Calculated properties

Hf2C (space group R-3m, No. 166)
functional: r2SCAN meta-GGA
single-crystal elastic constant C13: 67.03 GPa
single-crystal elastic constant C33: 258.1 GPa
single-crystal elastic constant C44: 30.10 GPa
Poisson's ratio (Hill): 0.326
longitudinal sound velocity v_l (polycrystalline): 4.138 km s⁻¹
transverse acoustic velocity v_T in polycrystalline form: 2.103 km s⁻¹

InAlO2 (space group I4mm, No. 107)
functional: DFT (PBEsol)
static ε_r: 10.0

SnHfO4 (space group Pmn21, No. 31)
functional: HSE06 hybrid DFT
calculated energy gap: 2.83 eV

MnAu2Ga (space group Fm-3m), on the lattice of MnCu2Ga
functional: PET-OMat-S (machine-learned potential)
remark: without LO-TO splitting
highest phonon wavenumber at q = 0 (without LO–TO splitting): 281 cm⁻¹

SiN3Cl (space group P21/m, No. 11)
functional: DFT (PBEsol)
avg. NN distance at the Si site (9 neighbors): 2.796 Å

TaCs2FrO4 (space group I-42m, No. 121)
functional: HISS
remark: without LO-TO splitting
highest phonon wavenumber at q = 0 (without LO–TO splitting): 866 cm⁻¹

Li2BaCaSb2 (space group P-3m1)
functional: DFT (PBEsol)
remark: doubtful: the gap is so narrow that the bands may be inverted
direction-averaged hole mass m_h (harmonic mean): 0.154 m_0

ZrTlS2Cl (space group P21/m, No. 11)
functional: r2SCAN meta-GGA
volume: 27.0 A^3/atom

Rb2PbBrI3 (space group Immm)
functional: PET-MAD-S 1.6 (machine-learned potential)
volume: 49.2 A^3/atom

Ba2SrS3 (space group P-3m1)
functional: rev-vdW-DF2
volume: 31.4 A^3/atom

TaLi7O6 (space group R3, No. 146), +2.4% uniaxial strain along [0001]
functional: r2SCAN meta-GGA
volume: 9.2 A^3/atom

3R-NbSe2, -1.5% uniaxial strain along [11-20]
functional: r²SCAN+D3(BJ)
lattice parameter along the a axis: 3.458 Å
c-axis length: 19.19 Å
crystallographic density D_x: 6.351 g/cc
mean nearest-neighbour (NN) spacing: 2.589 Å
shortest Se–neighbor distance in the first coordination shell: 2.588 Å
distance from Se to its farthest first-shell neighbor: 2.604 Å
experimental value: unstrained NbSe2 (3R, R3m): a = 3.45 Å; unstrained NbSe2 (4H): density = 6.46 g/cm³

TaZrSi (space group I4/mmm, No. 139)
functional: optB88-vdW
density of states N(E) averaged over approximately E_F ± 0.2 eV: 0.520 states/eV per atom

TiNbC (space group P4/nmm, No. 129)
functional: WC
density of states N(E) averaged over approximately E_F ± 0.2 eV: 0.722 states/eV per atom

Al3Sb2As (space group Cm, No. 8)
functional: MACE-MPA-0 (machine-learned potential)
remark: without LO-TO splitting
highest phonon wavenumber at q = 0 (without LO–TO splitting): 315 cm⁻¹

ZrHfMg2N4 (space group P2/m, No. 10), +3.6% biaxial strain in the (010) plane
functional: MS1
energy difference ΔE with respect to the unstrained lattice: 36.75 meV/atom
avg. in-plane stress (+ = tension): 14.16 GPa

NaNbSe3 (space group R-3)
functional: SOGGA11
volume: 28.7 A^3/atom

ZnHgCa2Se4 (space group R3m, No. 160)
functional: DFT (PBEsol)
direction-averaged hole mass m_h (harmonic mean): 0.230 m_0

AcZn2PN4 (space group I-42m)
functional: DFT (PBEsol)
static ε_r: 16.7

Na2Rb2SSe (space group P4mm)
functional: AK13
electron effective mass m*: 0.61 m_0

ZrHf3C4 (space group P4/mmm, No. 123)
functional: r2SCAN meta-GGA
electron-phonon resistivity at 300 K: 15.4 μΩ-cm

chalcopyrite MgSiP2
functional: DFT (PBEsol)
bulk elastic modulus: 76 GPa

InAg3Sb2 (space group I4/mmm, No. 139)
functional: WC
remark: doubtful
density of states N(E) averaged over approximately E_F ± 0.2 eV: 0.381 states/eV per atom

ZnGeN2 (space group R-3m, No. 166)
functional: MGGAC
direction-averaged hole mass m_h (harmonic mean): 0.637 m_0